DFT results

compound; symmetry; system; functional; remark; result
Cs2Bi2O5; P1; -1.5% uniaxial deformation along [100]; BEEF-vdW; -; "energy relative to the unstrained cell 0.912 meV/atom; uniaxial stress, positive in tension -0.851 GPa"
TiPd2; I4/mmm; +3% uniaxial strain along [100]; vdW-DF2; doubtful; energy relative to the unstrained cell -2.520 meV/atom
K2CaIBr3; Cm; +3% axial strain along [010] at fixed cross-section; DFT-HSE06; -; theoretical smallest direct gap 4.653 eV
SrPdP; I4_1md; -; MS2; -; theoretical band gap 0.0 eV
ZrTi2Se6; R-3; biaxial ε_∥ = +3%, (0001) plane; rVV10; -; "density of states within about 0.2 eV of the Fermi level 0.342 states/eV per atom; energy relative to the unstrained cell 14.40 meV/atom; mean in-plane stress, positive in tension 3.210 GPa"
NbPt2; P6/mmm; 12 GPa; DFT-PBEsol; -; "density of states within about 0.2 eV of the Fermi level 1.144 states/eV per atom; mean Fermi velocity 4.392 10⁵ m/s"
KGaPH; P3m1; -; evGW@r2SCAN; -; theoretical smallest direct gap 3.573 eV
HfRuCoAl; F-43m; -; DFT (LDA); -; energy of formation -0.7 eV per atom
Cr3WSb8; P422; -2.4% biaxial strain in the (110) plane; DFT-PBEsol; -; net moment 0.5 μB per atom
AlB2N3; P3m1; 5 GPa; PBEsol+D3; -; volume 7 Å³ per atom
Pb2CaS3; P-3m1; -; PET-OMat-S (machine-learned potential); without LO-TO splitting; top optical phonon 255 cm⁻¹
CdHg2ZnTe4; P-4m2; -2% biaxial strain in the (110) plane; DFT-r2SCAN; -; "energy relative to the unstrained cell 3.923 meV/atom; mean in-plane stress, positive in tension -0.953 GPa"